Formula, Case, Method, Remark, Result
interstitially incorporated H close to where an amorphous HfO2 film meets a single layer of MoS2, "0.4 Å into monolayer MoS2 from interface 2, bonded to 1 O in charge state +1 and to 1 S in charge state -1", TASK, one site in one model; one charge is only metastable; the same calculation in HSE06 missed its lab check, +1/0 transition energy above the valence-band top of single-layer MoS2 4.08 eV; +1/-1 transition energy above the valence-band top of single-layer MoS2 2.89 eV
interstitially incorporated O close to where an amorphous SiO2 film meets a single layer of MoS2, "0.1 Å into the monolayer MoS2 from interface 1, bonded to 1 S at charge 0, bonded to 1 S at charge -2", HSE06+D3(BJ), one site in one model; one charge is only metastable; includes a wider rearrangement of the stack; not converged with the cell's size; a charge may be bound only by the small cell; this method missed its lab check, "-1/-2 transition energy above the valence-band top of single-layer MoS2 2.39 eV; depth of the (-1/-2) trap level below the conduction band edge of monolayer MoS2 -0.27 eV; defect level (-1/-2) above EV of a-SiO2 5.09 eV; separation between the amorphous SiO2 conduction-band edge and the -1/-2 trap level, EC − Et 2.39 eV"